Computed values

| crystal | system | method | remark | result |
|---|---|---|---|---|
| aqueous cleavage of the Ge-O bond of Ge(GeH3)3-OGeH3 (a cluster model of germanium's native oxide) by F⁻ | associative pathway, 3 additional explicit waters, etchant concentration 1 mol/L | ωB97M-V/SMD//B3LYP-D4 | this method missed its lab check | Gibbs free energy of the reactant complex relative to the separated reactants at 25 °C 31.0 kJ/mol; ΔG of the adduct intermediate with respect to the separate reactants at 25 °C 39.1 kJ/mol; relative Gibbs energy of the post-reaction complex (25 °C, separated reactants as zero) 51.8 kJ/mol |
| aqueous-phase oxidation of Zn(OH)(H₂O)₂-TeH (a model cluster for ZnTe) with H₂O₂ at the Zn-Te bond | 3 additional explicit water molecules, 1 M etchant, stepwise oxidation | PBE0-D3(BJ)/SMD//B3LYP-D4 | this method missed its lab check; includes the metal's uptake of water; the metal may hold too few waters | Gibbs free energy of the reactant complex relative to the separated reactants at 25 °C -12.6 kJ/mol; Gibbs free energy of the first transition state (Zn-O bond formation and H transfer) relative to the separated reactants at 25 °C 23.1 kJ/mol; G(intermediate) − G(separated reactants) at 25 °C (bond intact, new non-aqua ligand on the metal) -7.7 kJ/mol; Gibbs energy at 25 °C of the 2nd TS (forming bond Te–O, breaking bonds Zn–Te and O–O, one hydrogen transfer) minus that of the separated reactants 73.2 kJ/mol; relative Gibbs energy of the post-reaction complex (25 °C, separated reactants as zero) -194.6 kJ/mol |
| aqueous wet-etch step in which two HF together break the Si-O bond of the SiO₂ model Si(OSiH₃)(OH)₂-OH | 3 extra explicit H2O, [preassociated etchant] = 1 M, associative mechanism | DLPNO-CCSD(T)/CBS//B3LYP-D4 plus ωB97M-V/SMD solvation | this method missed its lab check | Gibbs free energy of the reactant complex relative to the separated reactants at 25 °C 31.4 kJ/mol; Gibbs free energy of the first transition state (Si-F bond formation and H transfer) relative to the separated reactants at 25 °C 66.7 kJ/mol; relative Gibbs energy of intermediate 1 (adduct, 25 °C, separated reactants = 0) 47.1 kJ/mol; G(TS2, 3 H transfers) − G(separated reactants) at 25 °C 52.6 kJ/mol; ΔG of the second intermediate vs. separated reactants (adduct, 25 °C) 21.0 kJ/mol; G(INT3, adduct) − G(separated reactants) at 25 °C 24.5 kJ/mol |
| H₂O₂ oxidation of the Si–H bond of the Si model cluster SiH(SiH₃)₂–H in water | 4 additional explicit water molecules, 1 M etchant, stepwise oxidation | ωB97M-V/SMD//B3LYP-D4 | this method missed its lab check | Gibbs free energy of the reactant complex relative to the separated reactants at 25 °C 26.1 kJ/mol; ΔG of the adduct intermediate with respect to the separate reactants at 25 °C 109.4 kJ/mol; free energy of the second transition state (formation of the H-O bond with cleavage of the Si-H and O-O bonds) with respect to the isolated reactants at 25 °C 145.0 kJ/mol; relative Gibbs energy of the post-reaction complex (25 °C, separated reactants as zero) -384.2 kJ/mol |
| aqueous cleavage of the Ga-O bond of Ga(OH)2(H2O)-OSn(OH)3 (a cluster model of an oxide of In, Ga, Zn or Sn, such as IGZO or ITO) by HF with H3O⁺ | microsolvated by 3 additional H2O, c(preassociated etchant) = 1 mol/L, entering ligand first adds to the metal center | r2SCAN-D4/SMD//B3LYP-D4 | this method missed its lab check; includes the metal's uptake of water; the metal may hold too few waters; forms with a further bridge, which can be much lower, were left out | Gibbs free energy of the reactant complex relative to the separated reactants at 25 °C -113.1 kJ/mol; Gibbs activation energy ΔG‡ of TS1 measured from the separate reactants (2 H transfers with formation of the Ga-F bond, 25 °C) -86.9 kJ/mol; G(intermediate) − G(separated reactants) at 25 °C (bond intact, new non-aqua ligand on the metal) -135.9 kJ/mol; Gibbs free energy of TS2 (Ga–O bond cleavage with H transfer) relative to the separated reactants at 25 °C -87.4 kJ/mol; relative Gibbs energy of the post-reaction complex (25 °C, separated reactants as zero) -120.1 kJ/mol |
| aqueous cleavage of the Si-H bond of SiH(CH3)2-H (a cluster model of hydrogen-rich SiC or SiCO) by HF | 3 additional explicit water molecules, 1 M etchant, direct pathway without adduct formation | r2SCAN-D4/SMD//B3LYP-D4 | this method missed its lab check | Gibbs free energy of the reactant complex relative to the separated reactants at 25 °C 30.4 kJ/mol; relative Gibbs free energy of the TS for Si–F formation, Si–H cleavage and 4 H transfers at 25 °C (separated reactants = 0) 95.6 kJ/mol; relative Gibbs energy of the post-reaction complex (25 °C, separated reactants as zero) -61.7 kJ/mol |
| H₃PO₄-assisted aqueous hydrolysis of the Si-Si bond of SiHF-Si on a cage edge, in a ten-atom silicon cluster model capped with H mimicking a (100) face | associative pathway, 3 additional explicit waters, etchant concentration 1 mol/L | r2SCAN-D4/SMD//B3LYP-D4 | this method missed its lab check | Gibbs free energy of the reactant complex relative to the separated reactants at 25 °C 32.7 kJ/mol; Gibbs free energy of the first transition state (Si-O bond formation and H transfer) relative to the separated reactants at 25 °C 75.6 kJ/mol; relative Gibbs energy of intermediate 1 (adduct, 25 °C, separated reactants = 0) 53.7 kJ/mol; ΔG(separated reactants → TS2) for Si–Si bond cleavage at 25 °C 81.2 kJ/mol; relative free energy of the bond-cleaved second intermediate bearing a new group on its center (25 °C, sum of isolated reactants set to zero) 70.3 kJ/mol; relative free energy of TS3 (3 H transfers, 25 °C, isolated reactants = 0) 72.4 kJ/mol |
| the aqueous cleavage of the Si-Si bond of Si(SiH3)2(OH)-SiH3 (a cluster model of silicon) by two HF | 3 further explicit waters, etchant at 1 mol/L, its parts already together, associative path | LC-ωPBE-D3(BJ)/SMD//B3LYP-D4 | this method missed its lab check | Gibbs free energy of the reactant complex relative to the separated reactants at 25 °C 26.8 kJ/mol |
| aqueous cleavage of the Si-Si bond of SiF3-SiH2BH3⁻ (a cluster model of boron-doped silicon) by F⁻ | associative pathway, 3 additional explicit waters, etchant concentration 1 mol/L | PBE0-D3(BJ)/SMD//B3LYP-D4 | this method missed its lab check; continuum solvation is poor at so high a charge | Gibbs free energy of the reactant complex relative to the separated reactants at 25 °C 39.7 kJ/mol; ΔG of the adduct intermediate with respect to the separate reactants at 25 °C 19.3 kJ/mol; Gibbs energy of the second transition state relative to the separated reactants (Si-O forms, Si-Si breaks and H transfer, 25 °C) 130.3 kJ/mol; relative Gibbs energy of the post-reaction complex (25 °C, separated reactants as zero) -87.2 kJ/mol |
| neutral Si–O bond hydrolysis in Si(OSiH₃)(OH)₂–OSiH₃ (SiO₂ cluster model) in water | no further explicit solvent waters, etchant at 1 M, associative pathway | r2SCAN-D4/SMD//B3LYP-D4 | this method missed its lab check | Gibbs free energy of the reactant complex relative to the separated reactants at 25 °C 5.1 kJ/mol; ΔG_TS1 relative to the sum of the isolated reactants (Si–O bond making, T = 25 °C) 101.1 kJ/mol; ΔG of the adduct intermediate with respect to the separate reactants at 25 °C 91.5 kJ/mol; Gibbs free energy of TS2 (Si–O bond cleavage with H transfer) relative to the separated reactants at 25 °C 133.3 kJ/mol; relative Gibbs energy of the post-reaction complex (25 °C, separated reactants as zero) 30.2 kJ/mol |
| reaction of HF with Hf(OH)₃–OHf(OH)₃ (model compound for HfO₂) that cleaves the Hf–O linkage in aqueous solution | 6 extra explicit H2O, [etchant] = 1 M, incoming ligand coordinates to the metal first | ωB97M-V/SMD//B3LYP-D4 | this method missed its lab check; includes the metal's uptake of water; the metal may hold too few waters; forms with a further bridge, which can be much lower, were left out | Gibbs free energy of the reactant complex relative to the separated reactants at 25 °C -133.8 kJ/mol; ΔG_TS1 relative to the sum of the isolated reactants (Hf–F bond making, T = 25 °C) -107.9 kJ/mol; G(intermediate) − G(separated reactants) at 25 °C (bond intact, new non-aqua ligand on the metal) -172.0 kJ/mol; ΔG_TS2 relative to the free reactants (Hf-O breaking, T = 25 °C) -119.0 kJ/mol; relative Gibbs energy of the post-reaction complex (25 °C, separated reactants as zero) -154.6 kJ/mol |
| the aqueous cleavage of the Ga-N bond of GaCl2(H2O)-NHGa(OH)2(H2O) (a cluster model of GaN) by HCl | 3 further explicit waters, etchant at 1 mol/L, its parts already together, a path on which the metal first binds the new group | ωB97M-V/C-PCM//B3LYP-D4 | this method missed its lab check; includes the metal's uptake of water; the metal may hold too few waters; forms with a further bridge, which can be much lower, were left out | Gibbs free energy of the reactant complex relative to the separated reactants at 25 °C -22.7 kJ/mol; ΔG_TS1 relative to the sum of the isolated reactants (Ga–Cl bond making, T = 25 °C) -11.2 kJ/mol; G(intermediate) − G(separated reactants) at 25 °C (bond intact, new non-aqua ligand on the metal) -42.5 kJ/mol; ΔG_TS2 relative to the free reactants (Ga-N breaking, T = 25 °C) 18.5 kJ/mol; relative Gibbs energy of the post-reaction complex (25 °C, separated reactants as zero) -64.4 kJ/mol |
| Si-C bond cleavage of the SiF₃-C₆H₅ cluster by molecular HF in aqueous solution (pristine or plasma-exposed low-k film model) | associative pathway, 3 additional explicit waters, etchant concentration 1 mol/L | r2SCAN-D4/SMD//B3LYP-D4 | this method missed its lab check | Gibbs free energy of the reactant complex relative to the separated reactants at 25 °C 20.0 kJ/mol; Gibbs free energy of the first transition state (Si-F bond formation and H transfer) relative to the separated reactants at 25 °C 28.6 kJ/mol; ΔG of the adduct intermediate with respect to the separate reactants at 25 °C 6.5 kJ/mol; relative Gibbs energy of TS2 at 25 °C (Si-C cleavage and 2 H transfers, separated reactants = 0) 93.3 kJ/mol; relative Gibbs energy of the post-reaction complex (25 °C, separated reactants as zero) -93.9 kJ/mol |
| the aqueous cleavage of the Ti-O bond of Ti(OH)F2-OTi(OH)3 (a cluster model of TiO2) by water | 3 further explicit waters, in pure water, hydrolysis | ωB97M-V/SMD//B3LYP-D4 | this method missed its lab check; includes the metal's uptake of water; the metal may hold too few waters; forms with a further bridge, which can be much lower, were left out | Gibbs free energy of the reactant complex relative to the separated reactants at 25 °C -28.1 kJ/mol; Gibbs free energy of activation for Ti–O bond cleavage at 25 °C relative to the separated reactants 12.8 kJ/mol; relative Gibbs energy of the post-reaction complex (25 °C, separated reactants as zero) -5.5 kJ/mol |
| the aqueous oxidation of the Si-Ge bond of SiH(GeH3)(OH)-GeH3 (a cluster model of SiGe) by ClO⁻ | 3 further explicit waters, etchant at 1 mol/L, one-step oxidation | PBE0-D3(BJ)/SMD//B3LYP-D4 | this method missed its lab check | Gibbs free energy of the reactant complex relative to the separated reactants at 25 °C 14.2 kJ/mol; Gibbs energy of the transition state relative to the separated reactants (Si-O forms, Ge-O forms, Si-Ge breaks and O-Cl breaks, 25 °C) 45.3 kJ/mol; relative Gibbs energy of the post-reaction complex (25 °C, separated reactants as zero) -399.1 kJ/mol |
| the aqueous cleavage of the Si-Si bond of SiH3-SiH3 (a cluster model of silicon) by HF | no further explicit waters, etchant at 1 mol/L, direct path with no adduct | ωB97M-V/SMD//B3LYP-D4 | this method missed its lab check | Gibbs free energy of the reactant complex relative to the separated reactants at 25 °C 17.0 kJ/mol; Gibbs energy of the transition state relative to the separated reactants (Si-F forming, Si-Si breaking and H transfer, 25 °C) 186.9 kJ/mol; relative Gibbs energy of the post-reaction complex (25 °C, separated reactants as zero) -93.1 kJ/mol |